The band of the Si-H stretch of SiH bonded to Ge and two Si (one mode per cell) at the reacting site after the step Br* + H* → HBr(g) (at two bonded surface atoms (Ge-Br and Ge-H)) on otherwise H-saturated Si(110) surface (cell covering 1.3 square nanometres) was studied in rev-vdW-DF2 (remark: the product may have lower forms), where its harmonic frequency ω equals 2048 1/cm.
The band of the rock of CH2 bonded to C and N (mixed with the rock of CH3 bonded to C; 2 modes per cell) at the reacting site after the step O-H* + SiMe3(NEt2) → O-SiMe2(NEt2)* + CH4 on amorphous SiO₂ with 4.1 OH/nm² (cell covering 1.5 square nanometres) was studied in DFT (PBEsol) (remark: such values missed their lab check in r2SCAN+rVV10; one small patch, and a learned potential made the glass; the product may have lower forms), where its intensity-weighted centroid of the harmonic frequencies equals 747 1/cm.
Within rev-vdW-DF2, the band of the Hf-O stretch of OH bonded to three Hf (mixed with the symmetric Hf-O stretch of OH bonded to two Hf; the higher in wavenumber of 2 such; one mode per cell) at the reacting site before the step O-H* + O-HfCl3* → (O)2HfCl2* + HCl (earlier: HfCl4 binds at O-H and loses Cl as HCl; one surface proton had also moved) on hydroxylated monoclinic HfO2(001), with 7.6 bridging OH per nm² (1.1 nm² cell) (remark: such values missed their lab check in r2SCAN+rVV10; less sure, as it couples to atoms that were held) is found to have a harmonic frequency ω of 494 1/cm.
A gain peak (mostly the symmetric C-H stretch of CH3 bonded to Pt) in the infrared difference spectrum (after less before, reacting groups only, field normal to the surface, 20 cm-1 line width) of the step Pt(MeCp)Me3 → C9H15Pt* + H* (Pt(MeCp)Me3 dissociates at a C-H bond of the ring's methyl) on Ru(0001) (clean) (cell covering 1.0 square nanometres) was studied in r²SCAN+rVV10 (remark: such values missed their lab check in r2SCAN+rVV10; the product may have lower forms), where its harmonic frequency ω equals 3008 1/cm.